| Crystal | System | Theory | Remark | Result |
|---|---|---|---|---|
| surface reaction BHCl2_ads → BHCl_ads + Cl_ads on single-crystal W(110) | - | r2SCAN+rVV10//rev-vdW-DF2 | the same calculation in rev-vdW-DF2 missed its lab check | activation energy from the adsorbed reactant 0.06 eV; transition-state level on the energy profile, with the gas-phase reactant as zero -2.73 eV |
| AlI dissociation step on Al-terminated Al3Ta(110) (AlI(a) → Al(a) + I(a)) | - | RPBE//rev-vdW-DF2 | the surface itself rearranges; the saddle has no imaginary mode on a rigid slab | activation energy from the adsorbed reactant 0.09 eV |
| Ru(cyclo-C(CH2)CHCHCHCH)* → Ru* + cyclo-C(CH2)CHCHCHCH* on Ru(0001) | - | rev-vdW-DF2 | this method missed its lab check; DFT didn't follow the whole path | activation energy from the adsorbed reactant 0.46 eV |
| the reaction (Cp)* → cyclo[CCHCHCHCH]* + H* on Ir(111) | - | RPBE//rev-vdW-DF2 | - | activation energy from the adsorbed reactant 1.21 eV |
| reaction TiCpCl2* → TiCpCl* + Cl* on N/Ti-terminated TiN(100) | - | optB88-vdW//rev-vdW-DF2 | the same calculation in rev-vdW-DF2 missed its lab check | activation energy from the adsorbed reactant 0.79 eV |
| the reaction H2* → 2 H* on Al-terminated θ-CuAl2(001) precovered with 8.2 CH3 per nm² | 1.46 nm² cell | rev-vdW-DF2 | this method missed its lab check on clean surfaces' barriers; the surface itself rearranges | activation energy from the adsorbed reactant 0.94 eV; activation energy of the reverse reaction from the separately adsorbed products 1.23 eV; transition-state level on the energy profile, with the gas-phase reactant as zero 0.88 eV; change in apparent activation energy relative to the clean surface, both measured from the gas phase 0.30 eV |
| loss of one H atom from adsorbed CHNH2 to the surface, forming CHNH* and H*, on Si-terminated Mo3Si(110) | - | r2SCAN+rVV10//rev-vdW-DF2 | the same calculation in rev-vdW-DF2 missed its lab check | activation energy from the adsorbed reactant 1.28 eV |
| surface reaction RhI2_ads → RhI_ads + I_ads on single-crystal Rh(111) | - | r2SCAN+rVV10//rev-vdW-DF2 | the same calculation in rev-vdW-DF2 missed its lab check; the saddle has no imaginary mode on a rigid slab; the slab's lower magnetic state isn't used | activation energy from the adsorbed reactant 0.38 eV |
| splitting of CH3NCH2CHN(CH2)CH3* into CH3NCH2CH* + CH3NCH2* on the mixed nickel/silicon-terminated NiSi(111) surface | - | rev-vdW-DF2 | this method missed its lab check | activation energy from the adsorbed reactant 0.95 eV |
| surface reaction CH3NH2_ads → CH3NH_ads + H_ads on single-crystal Mo(111) | - | rev-vdW-DF2 | this method missed its lab check | activation energy from the adsorbed reactant 0.76 eV; transition-state level on the energy profile, with the gas-phase reactant as zero -0.50 eV |
| surface reaction AlClI3_ads → AlClI2_ads + I_ads on IrAl(110), Al/Ir termination | - | optB88-vdW//rev-vdW-DF2 | the same calculation in rev-vdW-DF2 missed its lab check; a bond is so stretched that an adsorbate may be little more than its pieces; the saddle has no imaginary mode on a rigid slab; further bonds break past the saddle | activation energy from the adsorbed reactant 0.01 eV |
| surface reaction CH3CH(CH3)NCH_ads → CH3CH(CH3)NC_ads + H_ads on single-crystal Ni(111) | - | r2SCAN+rVV10//rev-vdW-DF2 | the same calculation in rev-vdW-DF2 missed its lab check | activation energy from the adsorbed reactant 0.76 eV |
| splitting of CH3N(C)CH2C* into CH3NC* + CH2C* on the mixed aluminum/cobalt-terminated CoAl(110) surface | - | r2SCAN+rVV10//rev-vdW-DF2 | the same calculation in rev-vdW-DF2 missed its lab check; the energy of spin polarization is rev-vdW-DF2's; the slab's lower magnetic state isn't used | activation energy from the adsorbed reactant 1.17 eV |
| the reaction SiCl(CH3)2* → Si(CH3)2* + Cl* on Co(0001) | - | optB88-vdW//rev-vdW-DF2 | the same calculation in rev-vdW-DF2 missed its lab check | activation energy from the adsorbed reactant 0.05 eV |
| loss of SiI2 from adsorbed cyclo[CH(SiI2)CHCHCHCH] to give Cp(ads) and SiI2(ads) on C49-TiSi2(021) terminated by silicon (cell setting a < c < b) | - | optB88-vdW//rev-vdW-DF2 | the same calculation in rev-vdW-DF2 missed its lab check | activation energy from the adsorbed reactant 1.04 eV |
| the reaction Ta(NH3)F4* → TaF4* + NH3* on N-terminated ε-TaN(10-11) | - | optB88-vdW//rev-vdW-DF2 | the same calculation in rev-vdW-DF2 missed its lab check; the barrier may be too low, as DFT didn't follow the whole path | activation energy from the adsorbed reactant 0.68 eV |
| loss of one H atom from adsorbed CHCHCHCHCH to the surface, forming CHCHCHCCH* and H*, on Si-terminated TaSi2(10-12) | - | RPBE//rev-vdW-DF2 | the surface itself rearranges | activation energy from the adsorbed reactant 0.87 eV |
| the reaction RhH(PF3)4* → Rh(PF3)4* + H* on Si-terminated MnP-type RhSi(011) (axes b < a < c) | - | rev-vdW-DF2 | this method missed its lab check | activation energy from the adsorbed reactant 0.31 eV; transition-state level on the energy profile, with the gas-phase reactant as zero -0.32 eV |
| bromine transfer from adsorbed SiH3Br to the Si-terminated (10-11) surface of hexagonal MoSi2 to form adsorbed SiH3 | - | rev-vdW-DF2 | this method missed its lab check; the saddle is mainly another motion than the bond's breaking; further bonds break past the saddle | activation energy from the adsorbed reactant 0.21 eV; transition-state level on the energy profile, with the gas-phase reactant as zero -0.19 eV |
| splitting of surface-bound Mo(NH)I2 into surface-bound Mo(NH)I and one iodine adatom on the (001) face of beta-Mo2N terminated by molybdenum and nitrogen | - | optB88-vdW//rev-vdW-DF2 | the same calculation in rev-vdW-DF2 missed its lab check; the program warned about an electronic state | activation energy from the adsorbed reactant 0.06 eV |
| H abstraction from adsorbed SiH2OC(CH3)(CHC(CH3)(O)), giving SiHOC(CH3)(CHC(CH3)(O))* + H*, on Cu(111) | - | rev-vdW-DF2 | this method missed its lab check | activation energy from the adsorbed reactant 0.31 eV |
| the reaction Ir(acac)* → Ir* + acac* on Si-terminated IrSi(011) (axes b < a < c) | acac: acetylacetonate | RPBE//rev-vdW-DF2 | the barrier may be too low, as DFT didn't follow the whole path | activation energy from the adsorbed reactant 0.76 eV |
| reaction cyclo[C(CH2CH3)(Si)CHCHCHCH]* → (EtCp)* + Si* on Si-terminated CoSi2(111) | - | RPBE//rev-vdW-DF2 | - | activation energy from the adsorbed reactant 0.97 eV |
| surface reaction Al(acac)I2(ads) → AlI2(ads) + acac(ads) on NiAl(110) with Al/Ni termination | acac: acetylacetonate | optB88-vdW//rev-vdW-DF2 | the same calculation in rev-vdW-DF2 missed its lab check; the path may rise further; only an estimate, as no saddle converged; further bonds break past the saddle | activation energy from the adsorbed reactant 0.63 eV; transition-state level on the energy profile, with the gas-phase reactant as zero -0.46 eV |